TASK predicts that an O vacancy with added H and F near the interface of SiO2 on the polar faces of 4H-SiC (0.9 Å into the amorphous SiO2 from interface 1, the Si face, (0001), of 4H-SiC against SiO2) (remark: one site in one model; one charge is only metastable; its depth differs with its charge; the same calculation in HSE06 missed its lab check) has an Et − Ev (+1/0), 4H-SiC of -0.56 eV.